Computed values

1. ordered In0.5Al0.5P (I-42d, no. 122), -3% isotropic strain within the (001) plane: DFT (LDA) energy relative to the unstrained cell 14.99 meV/atom, mean in-plane stress, positive in tension -3.715 GPa
2. Ag3NbS3Se (R3m, no. 160): DFT (r2SCAN) energy of formation -0.57 eV/atom
3. NbS8Ta2V (Pmm2, no. 25): HSE03 theoretical band gap 0.00 eV
4. Pt2RhSn2 (P-3m1, no. 164): DFT (LDA) volume 18.6 Å³/atom